Computed values

TaAlPb₂O₆ (No. 25) by SevenNet-0 (machine-learned potential) (remark: without LO-TO splitting) -> top optical phonon 677 cm⁻¹
PdNiTe4 (P2/m), +2.25% shear strain between [001] and [010] by rVV10 (remark: without LO-TO splitting) -> top optical phonon 197 cm⁻¹
TaNbAsBi (No. 25) by r2SCAN (remark: without LO-TO splitting) -> top optical phonon 249 cm⁻¹
Cd₂Be₂Se₃S (No. 8) by r2SCAN (remark: without LO-TO splitting) -> top optical phonon 504 cm⁻¹
SnCa₂Te₃ (No. 71), +2% uniaxial strain along [010], other dimensions held by r2SCAN (remark: without LO-TO splitting) -> top optical phonon 178 cm⁻¹
lithium platinate (Li₂PtO₃) (No. 12) by r2SCAN (remark: without LO-TO splitting) -> top optical phonon 606 cm⁻¹
PdBa₃O₄ (No. 139) by r2SCAN (remark: without LO-TO splitting) -> top optical phonon 589 cm⁻¹
GaMn₄C (No. 97) by LDA (remark: not the ground state; doubtful; without LO-TO splitting) -> top optical phonon 552 cm⁻¹
Zn₃Cd₄S₆Se (No. 160) by SevenNet-l3i5 (machine-learned potential) (remark: without LO-TO splitting) -> top optical phonon 309 cm⁻¹
PdLaSi (No. 109), +0.75% uniaxial strain along [110] by PBEsol (remark: without LO-TO splitting) -> top optical phonon 323 cm⁻¹
AlAu₂Pt (No. 119) by r2SCAN (remark: without LO-TO splitting) -> top optical phonon 176 cm⁻¹
YCuMnGe2 (I-4m2), +1.5% uniaxial strain along [110] by HSE06 (remark: without LO-TO splitting) -> top optical phonon 258 cm⁻¹
SnWHf (No. 139) by N12 (remark: without LO-TO splitting) -> top optical phonon 214 cm⁻¹
Al₂B₃P₅ (No. 44) by PBEsol (remark: without LO-TO splitting) -> top optical phonon 732 cm⁻¹
In₂CO (No. 115) by PET-OMat-S (machine-learned potential) (remark: without LO-TO splitting) -> top optical phonon 587 cm⁻¹
GaPbCsCl₆ (No. 149) by PBEsol (remark: without LO-TO splitting) -> top optical phonon 267 cm⁻¹
SnAg₂BaTe₄ (No. 23) by HISS (remark: without LO-TO splitting) -> top optical phonon 198 cm⁻¹
TiYN₂ (No. 166), on the lattice of YHfN2 by r2SCAN (remark: without LO-TO splitting) -> top optical phonon 520 cm⁻¹
Al₂ZnRhSr (No. 107) by PBEsol (remark: without LO-TO splitting) -> top optical phonon 310 cm⁻¹
CoSb2-type iridium pernitride, +2.4% biaxial strain in the (010) plane, other dimensions held by CHGNet 0.3.0 (machine-learned potential) (remark: doubtful; without LO-TO splitting) -> top optical phonon 823 cm⁻¹
BiY₂O₂ (No. 139) by PBEsol (remark: without LO-TO splitting) -> top optical phonon 535 cm⁻¹
Ga2AlInP4 (Amm2) by GFN1-xTB (tight binding) (remark: without LO-TO splitting) -> top optical phonon 361 cm⁻¹
Cu2InAlSe4 (I-4), +0.75% biaxial strain in the (001) plane by r2SCAN (remark: without LO-TO splitting) -> top optical phonon 342 cm⁻¹
cubic potassium tantalum oxide, +2.4% uniaxial strain along [001], other dimensions held by r2SCAN (remark: without LO-TO splitting) -> top optical phonon 520 cm⁻¹ [measured: unstrained KTaO3 (cubic perovskite, Pm-3m): highest zone-centre phonon = 838 cm⁻¹ (295 K, infrared reflectance)]